According to DD-RSH-CAM, calcite-type ZnCO₃ (at 6 GPa) has a calculated band gap of 8.50 eV.

According to r2SCAN+D3(BJ), TaF₄ [I4/mmm] (biaxially strained by -2% in the (001) plane) has a strain normal to the (001) plane of -0.501 %.